First-principles data

[PET-OMat-S (machine-learned potential)] cubic Be4FePb (space group F-43m, cubic): longitudinal wave speed cL in a polycrystal = 5.420 km s⁻¹, polycrystalline transverse sound velocity = 2.968 km s⁻¹, θD from elastic constants = 446.6 K
[HSE06] orthorhombic ordered Ba0.25Ca0.75Se (space group Cmmm, orthorhombic): cell volume per atom = 28.8 A^3/atom
[HSE06] monoclinic IrMn3RhSe8 (space group Cm, monoclinic), at 4 GPa (remark: not the ground state; doubtful: this method may have relaxed the cell to another structure than the given one): cell volume per atom = 20.4 A^3/atom
[WC] trigonal CCrMoN (space group P3m1, trigonal): density of states N(E) averaged over approximately EF ± 0.2 eV = 0.485 states/eV per atom, average electron speed at the Fermi level = 4.192 10⁵ m/s
[r²SCAN] monoclinic Ge4Si3 (space group C2/m, monoclinic), at 2 GPa (remark: doubtful): effective mass of electrons = 0.27 m_0
[HSE06] rhombohedral BGaZr2 (space group R-3m, rhombohedral), -0.5% biaxial strain in the (11-20) plane: cell volume per atom = 17.6 A^3/atom
[LDA] tetragonal Br2HTl (space group I4/mcm, tetragonal), +3% shear strain between [110] and [001]: mh* (harmonic average over directions) = 0.632 m_0
[PBEsol] trigonal Cu3Ni2Pd4Sn3 (space group P3m1, trigonal), at 4 GPa: density of states N(E) averaged over approximately EF ± 0.4 eV = 0.466 states/eV per atom
[HSE06] orthorhombic ordered Sn0.6Si0.1Ge0.3 (space group Imm2, orthorhombic), at 1 GPa: cell volume per atom = 29.1 A^3/atom
[r²SCAN] rhombohedral IrNi3Y2 (space group R-3m, rhombohedral): density of states N(E) averaged over approximately EF ± 0.2 eV = 0.892 states/eV per atom
[PET-OMat-S (machine-learned potential)] monoclinic Co3Ge2Ni3Si2 (space group Cm, monoclinic): frequency of the lowest Γ-point optical mode (negative values denote imaginary frequencies) = 79.40 cm-1
[HSE06] trigonal Al2As3Ga4Sb3 (space group P3m1, trigonal), +3% biaxial strain in the (0001) plane: calculated band-gap energy = 0.23 eV
[PBEsol] NaSrRhF6 (space group P312), +1.6% biaxial strain in the (0001) plane: elastic strain energy = 1.398 meV per atom, mean in-plane stress σ∥ (positive = tensile) = 0.948 GPa
[r²SCAN] rocksalt indium phosphide (space group Fm-3m, cubic): density of states N(E) averaged over approximately EF ± 0.2 eV = 0.504 states/eV per atom, average electron speed at the Fermi level = 7.079 10⁵ m/s, Hill shear modulus = 41.51 GPa, VRH-averaged elastic modulus E = 107.1 GPa, C11 = 160.6 GPa, C12 = 47.02 GPa; vs measured: InP (F-43m): Young's modulus = 89 GPa; InP (zincblende, F-43m): shear modulus = 36.5 GPa (isotropic polycrystal average)
[r2SCAN+rVV10] rhombohedral FeLa2LiO6 (space group R-3, rhombohedral), -3% biaxial strain in the (11-20) plane (remark: not the ground state): net magnetic moment μ = 0.30 μ_B/atom
[PBEsol] orthorhombic Ge2N2O (space group Imm2, orthorhombic): d_max from O to its first coordination shell = 1.767 angstrom
[SevenNet-l3i5 (machine-learned potential)] rhombohedral Br6CrCu2 (space group R3, rhombohedral) (remark: doubtful: it includes the strain energy of another functional's geometry): ΔHf = -0.58 eV per atom
[MS1] orthorhombic Ba3O4Zn (space group Amm2, orthorhombic): cell volume per atom = 22.2 A^3/atom
[HSE06] monoclinic AlIr3Pd3Pt (space group C2/c, monoclinic) (remark: doubtful: it includes the strain energy of another functional's geometry): ΔHf = -0.18 eV per atom
[rVV10] trigonal ReS3SeW (space group P3m1, trigonal): net magnetic moment μ = 0.08 μ_B/atom
[PBEsol] monoclinic F8GeSr2 (space group C2/m, monoclinic) (remark: doubtful): mh* (harmonic average over directions) = 2.514 m_0
[HSE06] MnHg3Se4 (space group P-43m), +0.5% biaxial strain in the (111) plane (remark: doubtful): calculated band-gap energy = 0.23 eV
[optB86b-vdW] tetragonal Al3Ir2Mn (space group P4/mmm, tetragonal), -3.6% biaxial strain in the (110) plane: net magnetic moment μ = 0.24 μ_B/atom
[PBEsol] trigonal GeO6TaY (space group P312, trigonal): 193 nm refractive index = 2.260, Im(ñ) at 193 nm = 0.698, directionally averaged long-wavelength refractive index = 2.113, double refraction (ne − no) = -0.195
[Stillinger-Weber (force field)] rhombohedral ordered Hg0.8Zn0.2Se0.4Te0.6 (space group R3m, rhombohedral) (remark: without LO-TO splitting): highest Γ-point phonon frequency = 289 cm-1
[r2SCAN+D3(BJ)] hexagonal Se6TaTe2W3 (space group P-6m2, hexagonal): density of states N(E) averaged over approximately EF ± 0.4 eV = 0.256 states/eV per atom
[HSE06] tetragonal As4BeMgSi2 (space group I-4, tetragonal): cell volume per atom = 21.0 A^3/atom
[r²SCAN] rhombohedral Gd6O12Ta (space group R-3, rhombohedral) (remark: doubtful: it includes the strain energy of another functional's geometry): ΔHf = -3.61 eV per atom
[r²SCAN] monoclinic CrRbS2 (space group C2/c, monoclinic) (remark: doubtful): effective mass of electrons = 1.96 m_0
[MS-PBEl] monoclinic ordered Ta0.5Nb0.5S2 (space group Cm, monoclinic): calculated band-gap energy = 0.00 eV
[PBEsol+DMFT] delta-Ni2Al3 (space group P-3m1): calculated band-gap energy = 0.00 eV
[TM] tetragonal AuV (space group P4/mmm, tetragonal): density of states N(E) averaged over approximately EF ± 0.4 eV = 1.030 states/eV per atom, maximum spin magnetic moment on a single atom = 1.450 μ_B